rev-vdW-DF2 gives one Ru atom replacing one Si atom 0.5 Å under the Si-terminated (112) face of WSi2 in its tetragonal form (remark: this method missed its lab check on pure metals) a substitution energy (Ru taken from solid Ru, Si returned to solid Si) of 0.58 eV and a segregation energy (from the like site 4.4 Å deep, negative if this site is favored) of -1.82 eV. BEEF-vdW on rescaled rev-vdW-DF2 geometries predicts that As_Ir in Ir(100) (site depth 3.8 Å) (remark: the same calculation in rev-vdW-DF2 missed its lab check on pure metals; the real surface reconstructs, unlike this one) has a substitution energy (As taken from gaseous AsH3 minus 3/2 H2, Ir returned to solid Ir) of 0.76 eV. r2SCAN+rVV10 on rescaled rev-vdW-DF2 geometries predicts that one molybdenum atom incorporated in MnP-type RhSi at the rhodium lattice site 0.8 Å below the (011) surface terminated by silicon (indices refer to a cell with b < a < c) (remark: the same calculation in rev-vdW-DF2 missed its lab check on pure metals) has a substitution energy (Mo taken from solid Mo, Rh returned to solid Rh) of 2.45 eV and a segregation energy (from the like site 3.3 Å deep, negative if this site is favored) of 0.35 eV. RPBE on rescaled rev-vdW-DF2 geometries gives substitutional C at the Ni site 0.5 Å below the Ni/Si-terminated NiSi(111) surface (C relaxes to an off-site position, axes chosen so that b < a < c) (remark: the same calculation in rev-vdW-DF2 missed its lab check on pure metals) a substitution energy (C taken from gaseous CH4 minus 2 H2, Ni returned to ferromagnetic solid Ni) of 3.48 eV and a segregation energy (from the like site 4.0 Å deep, negative if this site is favored) of -0.89 eV. BEEF-vdW on rescaled rev-vdW-DF2 geometries predicts that Ta substituting for one Al atom in the top layer of Al/Ni-terminated NiAl(110) (remark: the same calculation in rev-vdW-DF2 missed its lab check on pure metals) has a substitution energy (Ta taken from solid Ta, Al returned to solid Al) of 1.52 eV and a segregation energy (from the like site 4.2 Å deep, negative if this site is favored) of 0.12 eV. BEEF-vdW on rescaled rev-vdW-DF2 geometries predicts that Ga_Mo in Mo(111) (site depth 2.5 Å) (remark: the same calculation in rev-vdW-DF2 missed its lab check on pure metals) has a substitution energy (Ga taken from gaseous GaH3 minus 3/2 H2, Mo returned to solid Mo) of -0.95 eV and a segregation energy (from the like site 5.2 Å deep, negative if this site is favored) of 0.07 eV. BEEF-vdW on rescaled rev-vdW-DF2 geometries gives C in place of one Nb atom 3.3 Å below the Si-terminated NbSi2(10-12) surface (C relaxes off the site) (remark: the same calculation in rev-vdW-DF2 missed its lab check on pure metals; a host atom moved far off its site) a substitution energy (C taken from gaseous CH4 minus 2 H2, Nb returned to solid Nb) of 5.75 eV and a segregation energy (from the like site 4.1 Å deep, negative if this site is favored) of -1.35 eV. RPBE on rescaled rev-vdW-DF2 geometries gives one In atom replacing one Si atom 4.4 Å under the Si-terminated (112) face of MoSi2 in its tetragonal form (remark: the same calculation in rev-vdW-DF2 missed its lab check on pure metals) a substitution energy (In taken from gaseous InH3 minus 3/2 H2, Si returned to solid Si) of 0.63 eV. rev-vdW-DF2 predicts that W substituting for one Ir atom at a depth of 3.5 Å in Si-terminated IrSi(011) (indices refer to a cell with b < a < c) (remark: this method missed its lab check on pure metals) has a substitution energy (W taken from solid W, Ir returned to solid Ir) of 1.64 eV. RPBE on rescaled rev-vdW-DF2 geometries gives a single Ta_Al defect 2.8 Å beneath the Al-terminated RuAl(100) surface (remark: the same calculation in rev-vdW-DF2 missed its lab check on pure metals) a substitution energy (Ta taken from solid Ta, Al returned to solid Al) of -0.28 eV and a segregation energy (from the like site 5.8 Å deep, negative if this site is favored) of 0.21 eV. r2SCAN+rVV10 on rescaled rev-vdW-DF2 geometries gives Cu in place of one Al atom in the top plane of the Al/Sc-terminated Al3Sc(111) surface (remark: the same calculation in rev-vdW-DF2 missed its lab check on pure metals) a substitution energy (Cu taken from solid Cu, Al returned to solid Al) of 0.67 eV and a segregation energy (from the like site 4.9 Å deep, negative if this site is favored) of 0.30 eV. RPBE on rescaled rev-vdW-DF2 geometries gives F substituting for one Si atom at a depth of 2.8 Å in Si/Ti-terminated C54-TiSi2(131) (lattice constants ordered a < b < c) (remark: the same calculation in rev-vdW-DF2 missed its lab check on pure metals) a substitution energy (F taken from gaseous HF minus ½ H2, Si returned to solid Si) of 2.19 eV and a segregation energy (from the like site 4.6 Å deep, negative if this site is favored) of -0.05 eV.